Computed values

[HSE06 on r²SCAN+rVV10 geometries] Gd-doped wurtzite GaN with Gd on 8.33% of cation sites, (0001) film under -2% biaxial strain, one quasirandom Ga44Gd4N48 supercell, lowest of the unconstrained polarization-reversal paths found, 48 f.u. reversed (remark: not checked against measurements): switching barrier = 95.0 meV per formula unit
[transition-state theory on optB88-vdW//r²SCAN+rVV10] W(110) (clean surface), reaction Ru(C6H6)(chd) → C12H13Ru* + H* (by C-H scission; Ru(C6H6)(chd) = (benzene)(1,3-cyclohexadiene)ruthenium), lateral cell area 1.13 nm², under 10 Pa of gas (remark: r2SCAN+rVV10 missed its lab check on sticking probabilities; crowded by its periodic images; the adsorbed molecule has a nearly broken bond): Arrhenius activation energy of the reaction from the adsorbed state (250 °C) = 1.14 eV, log10 of the rate constant of the reaction from the adsorbed state in s⁻¹ (250 °C) = 2.0
[RPBE + harmonic transition-state theory on rescaled r²SCAN geometries and vibrations] cubic Ir (iridium) (Fm-3m), S hopping between interstitial positions (remark: not checked against measurements; the small cell strains the interstitial, raising its energy; the small cell strains the saddle, raising its energy; most of the impurity would be trapped at vacancies, so a measured diffusivity would be lower): log10 of the diffusivity in m²/s (100 °C) = -31.0, log10 of the diffusivity in m²/s (400 °C) = -19.9, log10 of the diffusivity in m²/s (800 °C) = -14.8, activation energy of diffusion (Arrhenius slope at 400 °C) = 1.84 eV, log10 of the diffusion prefactor D0 in m²/s (400 °C) = -6.2
[LAK] tetragonal Zr-Ni-Al compound ZrNi2Al5 (I4/mmm) (remark: not checked against measurements): product ρλ of resistivity and mean free path (constant mean free path, along a) = 13.4 ×10⁻¹⁶ Ω m², product ρλ of resistivity and mean free path (constant mean free path, along c) = 35.6 ×10⁻¹⁶ Ω m², product ρλ of resistivity and mean free path (constant mean free path, averaged over directions) = 16.9 ×10⁻¹⁶ Ω m²
[LAK on r²SCAN geometries] a-InGaZnO (In:Ga:Zn = 3:1:1), O atom (neighbours In at 2.04 Å (which has 5 O), In at 2.11 Å (5 O), In at 2.15 Å (6 O); 2.53 Å from the defect) at an O vacancy holding two H (charge 0; as two H on metals; the missing O was bonded to 3 In and 1 Ga; nearest metals Ga at 1.8 Å, In at 2.3 Å, In at 2.7 Å, In at 2.7 Å and In at 3.4 Å) (remark: such values missed their lab check; a learned potential made the glass): quadrupole coupling C_Q of ¹⁷O = 5.36 MHz, field-gradient asymmetry η = 0.37
[HSE06] baddeleyite-type hafnium oxide, Ru_i center, charge +2, spin 1, about Ci symmetry, nucleus: Hf with 7 O at 2.05 to 2.24 Å and 1 Ru at 2.56 Å, 2.56 Å from the atom with the most spin, mean of 2 alike (remark: hardly checked against measurements for such a metal; the ground state is unsure; the isotropic part lacks core polarization): isotropic ¹⁷⁷Hf hyperfine coupling a = -2.95 MHz, axial ¹⁷⁷Hf hyperfine coupling b (A∥ = a + 2b) = 0.22 MHz
[r²SCAN ΔSCF] wurtzite zinc oxide, (Ga_Zn–Li_Zn) defect complex, charge 0, atom: O with 1 Ga at 1.84 Å, 2 Zn at 1.98 Å and 1 Li at 2.06 Å, 1.8 Å from the defect (remark: such values missed their lab check): core-level O 1s binding-energy shift (relative to the perfect crystal) = 0.19 eV, initial-state part of the O 1s shift (relative to the perfect crystal) = 0.02 eV, final-state (screening) part of the O 1s shift (relative to the perfect crystal) = 0.17 eV
[LAK on r²SCAN geometries] a-InGaZnO (In:Ga:Zn = 2:1:2), H atom (of a hydroxyl; nearest O at 0.976 and 2.31 Å; its O has Zn at 2.03 Å (which has 5 O), Zn at 2.10 Å (4 O), In at 2.23 Å (5 O)) at interstitial H (charge +1; as a hydroxyl; nearest metals Zn at 2.5 Å, Zn at 2.6 Å, In at 2.8 Å, Zn at 2.9 Å and Zn at 3.0 Å) (remark: such values missed their lab check, which had only other elements; a learned potential made the glass): quadrupole coupling C_Q of ²H = 0.271 MHz, field-gradient asymmetry η = 0.02